Computed values

We ran hybrid DFT (HSE06) on monoclinic Pb6S5 (#12) (+1% (001) biaxial strain) and found that its volume per atom is 28.0 Å3/atom. When beta-YAl3 (R-3m) is calculated with CHGNet 0.3.0 (machine-learned potential), the volume per atom is 19.6 Å3/atom. We ran TPSS on PtAu3 (Pmmm) and found that its volume per atom is 16.9 Å3/atom. When tetragonal PtTi2 (#139) is calculated with MACE-MPA-0 (machine-learned potential) (remark: without LO-TO splitting), the ω_max(Γ) is 335 cm⁻¹.